DFT results

shandite-type Pb2Rh3Se2 by DFT (r2SCAN) -> ΔSC 0.091 meV, superconducting London penetration depth 92 nm, coherence length ξ 550 nm, renormalized Sommerfeld coefficient γ0(1 + λep) 10 mJ/(K² mol of formula units), spin-summed density of states at the Fermi energy 0.41 per eV per atom, plasma frequency 2.6 eV
PtZrGe [F-43m] by DFT (r2SCAN) -> closest Pt–Ge contact distance 2.67 angstrom, closest Zr–Pt contact distance 2.67 angstrom